Simulation summary

| compound | case | functional | remark | result |
|---|---|---|---|---|
| F-doped silicon oxide (SiOF) with 7 at.% F (amorphous Si36F8O68 model) | reaction Si-F + HCl → Si-Cl + HF of one molecule with one Si-F bond, F bound to 1 Si is displaced from Si with 1 F and 3 O ligands, at a single representative 1.57 Å bond | transition-state theory on r2SCAN+rVV10 | not checked against measurements; the glass is a bond-switching model; may be several orders of magnitude too high; no tunnelling or back reaction | log₁₀ of the elementary-step rate constant in s⁻¹ once the molecule has reached the bond, at 25 °C -20.9; log10 of the rate in s⁻¹, normalized per bond, at the equilibrium gas loading for 1 bar and 25 °C -21.0 |
| gas-phase reaction CH3CH2SH + Si(O)(OSiH3)3 → CH3CHSH + Si(OH)(OSiH3)3 | second reactant: a molecular model of a non-bridging oxygen, which is an Si-O radical; surface modeled: silica | r2SCAN-D4//ωB97X-D3(BJ) | not checked against measurements | ΔrH(298 K) -122.7 kJ mol⁻¹ |
| gaseous Al(SiH3)Cl2 | name: dichloro(silyl)aluminium | CCSD(T)//ωB97X-D3(BJ) | not checked against measurements | first vertical ionization energy 10.51 eV; adiabatic ionization potential 9.51 eV; vertical electron affinity 0.26 eV; electron affinity (adiabatic) 1.20 eV; negative-ion vertical detachment energy 2.18 eV |
| (2×1) O/Mo(110) surface (1/2 ML O in 3-fold hollows) with an additional 3.6 adsorbed Cl per nm² | removal of one surface atom as MoO2Cl2(g), surface unit cell of 1.12 nm² | r2SCAN+rVV10 | not checked against measurements; a rebuilt layer, which a real surface needn't reach; an upper bound | lowest-energy removal cost among the sites examined, any ligands taken off the surface 7.88 eV |
| gas-phase reaction PH2Et → PH3 + C2H4 | - | ωB97M(2)//PBE0-D3(BJ) | not checked against measurements | HTS − H_reactants at 298 K, single step 303.1 kJ mol⁻¹ |
| diffusion of C along the coincidence interface between Rh(111) and Ti-terminated TiN(111) | 16:13 lattice match, 13.9° rotation, strains of -0.4% and -0.4% in TiN | r²SCAN | this method missed its lab check; an idealized interface; metastable, as the host can rebuild around the defect | sum of migration energy along [-101] and any defect formation energy 2.15 eV; sum of migration energy along [1-21] and any defect formation energy 2.15 eV; minimum activation energy over directions, referenced to bulk diffusion 0.54 eV; difference between grain-boundary and bulk activation energies plus segregation energy (lowest-barrier direction) -0.25 eV |
| a-InGaZnO4 obtained at a quenching rate of 3 K ps⁻¹ | O atom (bonded to 2 Ga and 1 Zn; 2.60 Å from the defect) at interstitial H (charge -1; as H on metal; nearest metals Ga at 1.7 Å, Zn at 1.8 Å, Ga at 2.5 Å, In at 2.9 Å and In at 3.2 Å) | LAK on r2SCAN geometries | such values missed their lab check; a learned potential made the glass; usually not the lowest form at this charge | oxygen-17 quadrupolar coupling C_Q -2.94 MHz |
| dissociation of MnBr⁻ into Mn and Br⁻ in the gas phase | - | ωB97M-V//ωB97X-D3(BJ) | not checked against measurements | fragmentation energy at 0 K 1.05 eV |
| zinc-blende Ge0.5Si0.5 | substitutional nickel impurity at the silicon site (Ni_Si), modeled as ordered, uncharged defect | r²SCAN | rough, as its electronic state depends on the k-points | distance of the nickel atom from its nominal lattice position 0.17 Å |
| Cu2O(100) with 5.6 bridging OH/nm² (model of native copper oxide) | reaction O-[C4H12NSi]* + Hf(NMe2)4 → O-Hf(NMe2)3* + [C4H12NSi]NMe2 (Hf(NMe2)4 = tetrakis(dimethylamido)hafnium) at a full inhibitor layer of bis(dimethylamino)dimethylsilane (bound by SiMe2(NMe2)2 + H* → SiC4H12N* + C2H7N; 1.4 per nm²), less one molecule per cell,, 1.43 nm² slab cell, gas phase at 10 Pa | transition-state theory on r2SCAN+rVV10 | not checked against measurements; with estimated vibrations | log10 of the prefactor of the reaction from the adsorbed state in s⁻¹ at 250 °C 13.1; log10 of the first-order rate constant for reaction of the adsorbed species, in s⁻¹, at 250 °C -4.6 |
| free pair of neutral tellurium and platinum atoms | lowest-energy state found, μ > 0 for Pt(δ+) polarity | scalar-relativistic r2SCAN | - | dipole moment with the atoms 0.4 Å apart -1.20 D; dipole moment with the atoms 0.45 Å apart 1.91 D; dipole moment with the atoms 0.5 Å apart 1.68 D; dipole moment with the atoms 0.6 Å apart -2.12 D; dipole moment with the atoms 0.7 Å apart -3.35 D; dipole moment with the atoms 0.8 Å apart -3.69 D |
| clean TiN(100) versus amorphous SiO2 with a surface OH density of 4.1 per nm² | initial uptake of tricarbonyl(trimethylenemethane)ruthenium after the inhibitor aniline (100 Pa; a full layer wherever it stays), precursor partial pressure 10 Pa | transition-state theory on r2SCAN+rVV10 (no better than guessing on published processes) | this method missed its lab check on sticking probabilities; first steps on ideal surfaces, not a film's selectivity; one patch of a glass that a learned potential made; the limits are for a further step that takes 1 s or no time; the reference surface relaxed to a lower form; the slab has a lower form; this approach missed its lab check on selectivity; uptake on TiN(100) is rough | lower bound on log₁₀(r_TiN(100)/r_SiO2) at 250 °C -39.6; lower bound on log₁₀(r_TiN(100)/r_SiO2) at 350 °C -33.3; upper estimate of the log10 relative uptake rate, TiN (100) versus SiO2, at 250 °C -38.1; upper estimate of the log10 relative uptake rate, TiN (100) versus SiO2, at 350 °C -30.1 |
| Al/Ta-codoped ZrO2 in the antipolar Pbca phase, 6.25 cation% Al and 6.25 cation% Ta | cell and ions relaxed to zero stress, single Zr28Al2Ta2O64 SQS cell | PBEsol | not checked against measurements | energy relative to the polar orthorhombic Pca2_1 phase 7.4 meV per formula unit |
| aqueous [In(N2H5)(OH)(H2O)4]³⁺ | octahedral, singlet, ligand bound by 1 amine N, protonated at amine N; ligand, in any protonation state: hydrazine | B3LYP-D4/C-PCM with no outer waters | - | maximum harmonic frequency ω_max 3797 cm-1 |
| bare Ru(0001) | reaction Ru(EtCp)2 → C14H17Ru* + H* (by C-H scission; Ru(EtCp)2 = bis(ethylcyclopentadienyl)ruthenium) at a full inhibitor layer of 1,2,4-triazole (bound by triazole → C2H3N3*; 3.8 per nm²), less one molecule per cell,, 1.57 nm² cell, gas at 10 Pa | transition-state theory on rev-vdW-DF2//r2SCAN+rVV10 | not checked against measurements; with estimated vibrations | kB T² d ln k/dT for the reaction from the adsorbed state at 250 °C 0.27 eV; log10 of the first-order rate constant for reaction of the adsorbed species, in s⁻¹, at 250 °C 10.2; log10(k_rev/s⁻¹) at 250 °C 6.6; log10 of the reaction probability per surface collision at 250 °C -0.7 |
| Si-terminated tetragonal MoSi2(112) surface with one Si atom at 4.4 Å depth replaced by Ag | - | RPBE on rescaled rev-vdW-DF2 geometries | the same calculation in rev-vdW-DF2 missed its lab check on pure metals | substitution energy of Ag for Si relative to bulk Ag and bulk Si 3.06 eV |